Simulation summary

Compound	Space group	Case	Theory	Remark	Surface energy σ [J/m^2]
tetragonal Sc₅Ag₄In (110)	No. 123	4.8 Å thick layer	hybrid DFT (HSE06)	doubtful: it includes the strain energy of another functional's geometry	1.19
tetragonal NpIr₂Si₂ (100)	No. 129	6.1 Å thick layer	DFT (PBEsol)	not the ground state	2.04